Computed values

Q: What does ωB97M-V//r²SCAN+rVV10 give for thiophene adsorbed on amorphous SiO2 with 4.1 OH per nm² (coverage 0.69 per nm², intact) (remark: the same calculation in r2SCAN+rVV10 missed its lab check; one small patch, and a learned potential made the glass; the surface is metastable, as it has a lower form)?
A: The adsorption energy, defined as E(adsorbate/surface) − E(surface) − E(free adsorbate) is -0.69 eV.

Q: What does r²SCAN+rVV10 give for CH$_3$F on unpassivated, bare Ru(0001) (coverage 0.99 per nm², intact) (remark: this method missed its lab check)?
A: The adsorption energy, defined as E(adsorbate/surface) − E(surface) − E(free adsorbate) is -0.42 eV.

Task: estimate the HSE06-D3//r²SCAN+rVV10 result for TaCl5 adsorbed on Si(100)-(2×1), with one NH2 and one H on each dimer, and every NH2 on the same side of the row (coverage 0.85 per nm², intact) (remark: not checked against measurements).
Answer: adsorption energy, defined as E(adsorbate/surface) − E(surface) − E(free adsorbate) -1.79 eV

Task: estimate the r²SCAN+rVV10 result for hexafluorobutadiene adsorbed on hydroxylated anatase TiO2(001), with 4.7 terminal OH per nm² (coverage 0.78 per nm², intact) (remark: not checked against measurements; the real surface's reconstruction is left out).
Answer: adsorption energy, defined as E(adsorbate/surface) − E(surface) − E(free adsorbate) -0.58 eV

Task: estimate the r²SCAN+rVV10//rev-vdW-DF2 result for MoCl4 adsorbed on Mo(110) (remark: the same calculation in rev-vdW-DF2 missed its lab check; some starts fell apart, so it may be short-lived).
Answer: energy of adsorption (negative = exothermic) -5.91 eV and energy of formation from Mo(s), HCl(g) and H$_2$(g) -6.74 eV

Task: estimate the r²SCAN+rVV10 result for BH$_3$ adsorbed on OH-terminated amorphous Al$_2$O$_3$ (7.2 OH nm⁻²) (coverage 0.90 per nm², intact) (remark: not checked against measurements; one small patch, and a learned potential made the glass; counts from the monomer, though the vapour can be largely dimers; the surface is metastable, as it has a lower form; a bond of the surface opens).
Answer: adsorption energy, defined as E(adsorbate/surface) − E(surface) − E(free adsorbate) -1.72 eV

Q: What does ωB97M-V//r²SCAN+rVV10 give for TiCl$_4$ adsorbed on hydroxylated tetragonal SrTiO$_3$(001), SrO-terminated, with 3.3 OH bridging two Sr and 3.3 lattice OH per nm² (coverage 0.83 per nm², intact) (remark: not checked against measurements; the real surface's reconstruction is left out; the surface is metastable, as it has a lower form; a bond of the surface opens)?
A: The adsorption energy, defined as E(adsorbate/surface) − E(surface) − E(free adsorbate) is -3.80 eV.

Q: What does r²SCAN+rVV10 give for hexafluorobutadiene adsorbed on bare C54-TiSi2(001) (coverage 0.64 per nm², intact) (remark: not checked against measurements; the thin slab distorts; the surface is metastable, as it has a lower form; at best metastable, as a reacted form is lower in r2SCAN+rVV10)?
A: The adsorption energy, defined as E(adsorbate/surface) − E(surface) − E(free adsorbate) is -2.88 eV.

Task: estimate the r²SCAN+rVV10 result for acetylacetone (enol) adsorbed on bare NiSi(010), in the setting Pnma, whose b is the shortest axis (coverage 0.89 per nm², intact) (remark: not checked against measurements; the thin slab distorts; the surface is metastable, as it has a lower form).
Answer: adsorption energy, defined as E(adsorbate/surface) − E(surface) − E(free adsorbate) -2.48 eV

Q: What does r²SCAN+rVV10//rev-vdW-DF2 give for N-precovered Ir(211) (3.7 N per nm²) with adsorbed HF (1.09 nm² cell) (remark: the same calculation in rev-vdW-DF2 missed its lab check on clean surfaces)?
A: The energy of adsorption (negative = exothermic) is -0.41 eV and the adsorption energy relative to that on the clean surface (positive = destabilized) is -0.02 eV.

Q: What does ωB97M-V//r²SCAN+rVV10 give for atomic H adsorbed on 4H-SiC(000-1), with one H on each top C atom (coverage 1.02 per nm²) (remark: not checked against measurements)?
A: The adsorption energy, defined as E(adsorbate/surface) − E(surface) − E(free adsorbate) is 0.03 eV and the adsorption energy relative to ½ H$_2$ is 2.39 eV.

Task: estimate the rev-vdW-DF2 result for SiH$_3$F(ads) on hex. MoSi$_2$(10$\bar{1}$1) (Si-term.) (remark: this method missed its lab check).
Answer: energy of adsorption (negative = exothermic) -0.26 eV and formation energy E$_f$ with respect to gaseous HF, SiH$_4$ and H$_2$ -1.37 eV